Formula; Case; Functional; Remark; Lower bound on the uptake rate ratio of chlorine-terminated SiGe to SiO2 at 400 °C (in orders of magnitude); Lower bound on the uptake rate ratio of chlorine-terminated SiGe to SiO2 at 500 °C (in orders of magnitude); Lower bound on the uptake rate ratio of chlorine-terminated SiGe to SiO2 at 600 °C (in orders of magnitude); Upper bound on the base-10 logarithm of the ratio of the uptake rate on chlorine-passivated SiGe to that on SiO2 at 400 °C; Upper bound on the base-10 logarithm of the ratio of the uptake rate on chlorine-passivated SiGe to that on SiO2 at 500 °C; Upper bound on the base-10 logarithm of the ratio of the uptake rate on chlorine-passivated SiGe to that on SiO2 at 600 °C
Si0.5Ge0.5(100)-(2×1), with one Cl on each dimer atom versus amorphous SiO2 with 4.1 OH per nm²; initial uptake of methylsilane with no inhibitor, precursor partial pressure 10 Pa; transition-state theory on r²SCAN+rVV10 (no better than guessing on published processes); "this method missed its lab check on sticking probabilities; first steps on ideal surfaces, not a film's selectivity; one patch of a glass that a learned potential made; the limits are for a further step that takes 1 s or no time; the slab has a lower form; this approach missed its lab check on selectivity"; -8.9; -9.4; -9.8; -0.5; -0.3; -0.2